Simulation summary

ωB97X-D3(BJ) gives the gas-phase conversion of Ga(C2H5)3 to Ga(C2H5)2(PH2) via protonolysis by PH3 with release of C2H6 a d(Ga-C) for the reacting bond of reactant 1 of 1.98 Å, a Ga–C Mayer bond order in the first reactant (reacting bond) of 1.01, a net charge on the Ga atom in reactant 1 by Hirshfeld partitioning of 0.50 e, a length of the reacting H–P bond in the second reactant of 1.42 Å and a Mayer bond order of the second reactant's reacting hydrogen–phosphorus bond of 0.98.
ωB97X-D3(BJ) predicts that gas-phase ligand exchange between Ga(CH3)2F and Al(CH3)3 to form Ga(CH3)3 and Al(CH3)2F has a Ga-C distance (new bond, first product) of 1.97 Å, a Mayer bond order (MBO) of the newly formed Ga–C bond in the first product of 1.03, a charge on Ga in the first product from Hirshfeld population analysis of 0.52 e, an Al-F distance (new bond, second product) of 1.67 Å, a Mayer bond order of the new Al-F bond in the second product of 1.06 and a Hirshfeld charge at the Al center of the second product of 0.65 e.